First-principles data

formula	symmetry	system	functional	remark	mean nearest-neighbor separation [Å]	vertical distance between the film's topmost and bottommost nuclei [Å]	smallest interatomic separation [Å]
Co2Fe2Mn3	R-3m	(11-20) surface, thickness t = 3.6 Å	DFT (PBEsol)	doubtful	2.347	2.708	2.248